First-principles data

## trigonal Ni2LaBaP2 (space group P-3m1, no. 164)
hybrid DFT (HSE06) results
energy of formation: -1.08 eV per atom

## HgCdSSe (space group P63mc)
SCAN results
energy of formation: -0.43 eV per atom

## Mg3Sc3Cu2 (space group P-62m)
r²SCAN+rVV10 results
energy of formation: -0.11 eV per atom

## TaMoCo2 (space group Pmmm)
DFT (PBEsol) results
energy of formation: -0.06 eV per atom

## cubic Pt3Ir (space group Pm-3m, no. 221)
r²SCAN+rVV10 results
energy of formation: 0.09 eV per atom

## Zr3V3N4 (space group R32)
optB88-vdW results
energy of formation: -1.27 eV per atom

## tetragonal Ga2CuRh4Y (space group P4/mmm, no. 123)
AM05 results
remark: doubtful: it includes the strain energy of another functional's geometry
energy of formation: -0.59 eV per atom

## Sr2N2Cl (space group C2/c)
PET-OMAD-S (machine-learned potential) results
energy of formation: -1.30 eV per atom

## monoclinic Zr4Ti2B3C (space group C2, no. 5)
TM results
energy of formation: -0.48 eV per atom

## tetragonal RuTa2 (space group I4/mmm, no. 139)
DFT-LDA results
energy of formation: -0.25 eV per atom

## hexagonal Ni2Mo (space group P6/mmm, no. 191)
BEEF-vdW results
energy of formation: -0.04 eV per atom

## monoclinic Sn3Si5GeC3 (space group Cm, no. 8)
LAK results
remark: doubtful: it includes the strain energy of another functional's geometry
energy of formation: 0.40 eV per atom

## monoclinic VZrS4 (space group Cm, no. 8)
HSE06+D3(BJ) results
energy of formation: -1.32 eV per atom

## tetragonal ordered GaP0.2As0.8 (space group I-4m2, no. 119)
PET-MAD-S 1.6 (machine-learned potential) results
energy of formation: -0.45 eV per atom

## orthorhombic MnCa2O3 (space group Immm, no. 71)
DFT-LDA results
remark: doubtful: it includes the strain energy of another functional's geometry
energy of formation: -2.87 eV per atom

## orthorhombic Ni4Li2AsP3 (space group Amm2, no. 38)
DFT (r2SCAN) results
energy of formation: -0.58 eV per atom

## orthorhombic Al4V4NbTa3 (space group Pmm2, no. 25)
DFT (PBEsol) results
energy of formation: -0.19 eV per atom

## hexagonal Pb2Cr (space group P6222, no. 180)
DFT-LDA results
remark: not the ground state; doubtful: it includes the strain energy of another functional's geometry
energy of formation: 0.71 eV per atom

## monoclinic WReS2Se2 (space group Cm, no. 8)
rVV10 results
energy of formation: -0.44 eV per atom

## Ag4Sn2Se3STe2 (space group P1)
hybrid DFT (HSE06) results
energy of formation: -0.28 eV per atom

## SrCaTi2O6 (space group Imm2)
DFT (PBEsol) results
energy of formation: -3.24 eV per atom

## HfVCN (space group Pmn21)
r²SCAN+D3(BJ) results
energy of formation: -0.91 eV per atom

## Ir2CuPtAl4 (space group C222)
PET-OMAD-S (machine-learned potential) results
energy of formation: -0.78 eV per atom

## NiAu2Zn (space group P4/mmm)
rMS-RPBEl results
energy of formation: -0.16 eV per atom